{"compound": "CsNbCl6", "space_group": "R-3m", "system": "Ta(Nb), sublattice concentration 1/4", "method": "PBE0", "calculated widest gap near the Fermi level [eV]": 3.986, "calculated gap between filled and empty levels [eV]": 3.986}